ωB97M-V//ωB97X-D3(BJ) predicts that gaseous ReO(OH) (name: hydroxooxorhenium) has a ground-state spin multiplicity of 3. ωB97M-V//ωB97X-D3(BJ) predicts that gaseous NiCp2 has a ground-state spin multiplicity of 3. ωB97M-V//ωB97X-D3(BJ) gives gaseous Fe(CO)4(CNMe)⁺ (cation of: tetracarbonyl(methyl isocyanide)iron) a ground-state spin multiplicity of 2. ωB97M-V//ωB97X-D3(BJ) gives gaseous Si(NMe2)(OMe)2⁺ (cation of: (dimethylamido)dimethoxosilicon) a ground-state spin multiplicity of 1. ωB97M-V//ωB97X-D3(BJ) predicts that gaseous O has a ground-state spin multiplicity of 3. ωB97M-V//PBE0-D3(BJ) predicts that gaseous [Mo(OH)4]2 (remark: a ground state's spin is unsure) has a ground-state spin multiplicity of 5. ωB97M-V//ωB97X-D3(BJ) predicts that gaseous Ir(acac)⁻ (anion of: (acetylacetonato)iridium) (remark: a ground state's spin is unsure) has a ground-state spin multiplicity of 4. ωB97M-V//ωB97X-D3(BJ) gives gaseous Mo(EtCp)(CO)2(NO)⁺ (cation of: dicarbonyl(ethylcyclopentadienyl)(nitrosyl)molybdenum) a ground-state spin multiplicity of 2. ωB97M-V//ωB97X-D3(BJ) gives gaseous MoCp2F⁻ (anion of: bis(cyclopentadienyl)fluoromolybdenum) a ground-state spin multiplicity of 1. ωB97M-V//ωB97X-D3(BJ) gives gaseous RuCl4 (name: ruthenium tetrachloride) (remark: a ground state's spin is unsure) a ground-state spin multiplicity of 1. ωB97M-V//PBE0-D3(BJ) gives gaseous Cu(EtCp)2 a ground-state spin multiplicity of 2. ωB97M-V//PBE0-D3(BJ) predicts that gaseous V(CF3)Cl3 has a ground-state spin multiplicity of 2. ωB97M-V//ωB97X-D3(BJ) predicts that gaseous GeF(NH2) (name: amidofluorogermanium) has a ground-state spin multiplicity of 1. ωB97M-V//ωB97X-D3(BJ) gives gaseous NiBr2⁺ (rearranged, cation of: nickel dibromide) (remark: a ground state's spin is unsure; spin-contaminated) a ground-state spin multiplicity of 2. ωB97M-V//PBE0-D3(BJ) predicts that gaseous AsMe has a ground-state spin multiplicity of 3. ωB97M-V//ωB97X-D3(BJ) gives gaseous WCl5(OMe2)⁻ (anion of: pentachloro(dimethyl ether)tungsten) a ground-state spin multiplicity of 3. ωB97M-V//ωB97X-D3(BJ) predicts that gaseous ReI5⁺ (rearranged, cation of: rhenium pentaiodide) (remark: a ground state's spin is unsure) has a ground-state spin multiplicity of 4. ωB97M-V//ωB97X-D3(BJ) predicts that gaseous Mo(SiCl3)Cl4 has a ground-state spin multiplicity of 2. ωB97M-V//ωB97X-D3(BJ) predicts that gaseous NO3⁺ (in loosely held pieces, cation of: the neutral radical of the nitrato ligand) has a ground-state spin multiplicity of 3. ωB97M-V//ωB97X-D3(BJ) gives gaseous Ir(SiH3)(CO)4 (name: tetracarbonyl(silyl)iridium) a ground-state spin multiplicity of 1. ωB97M-V//ωB97X-D3(BJ) gives gaseous MnBr(CO) (name: bromo(carbonyl)manganese) a ground-state spin multiplicity of 5. ωB97M-V//ωB97X-D3(BJ) gives gaseous StBu⁺ (rearranged, cation of: tert-butanethiyl radical) a ground-state spin multiplicity of 1. ωB97M-V//PBE0-D3(BJ) predicts that gaseous InI has a ground-state spin multiplicity of 1. ωB97M-V//ωB97X-D3(BJ) gives gaseous W(C6H6)(CO)2⁻ (anion of: (benzene)dicarbonyltungsten) a ground-state spin multiplicity of 2. ωB97M-V//ωB97X-D3(BJ) predicts that gaseous Ru(CH3O)Cl3 (remark: a ground state's spin is unsure) has a ground-state spin multiplicity of 1. ωB97M-V//ωB97X-D3(BJ) gives gaseous MoO(NH2) (name: amidooxomolybdenum) a ground-state spin multiplicity of 4. ωB97M-V//ωB97X-D3(BJ) gives gaseous B(AsH3) (name: (arsine)boron) a ground-state spin multiplicity of 2. ωB97M-V//ωB97X-D3(BJ) predicts that gaseous SiMe⁻ (anion of: methylsilicon) has a ground-state spin multiplicity of 3. ωB97M-V//ωB97X-D3(BJ) predicts that gaseous WCl2Br2⁺ (cation of: dibromodichlorotungsten) has a ground-state spin multiplicity of 2. ωB97M-V//ωB97X-D3(BJ) gives gaseous PbS (name: lead monosulfide) a ground-state spin multiplicity of 1. ωB97M-V//ωB97X-D3(BJ) gives gaseous HfCp2⁺ (cation of: bis(cyclopentadienyl)hafnium) a ground-state spin multiplicity of 2. ωB97M-V//ωB97X-D3(BJ) gives gaseous NiO⁻ (anion of: nickel monoxide) (remark: a ground state's spin is unsure) a ground-state spin multiplicity of 4.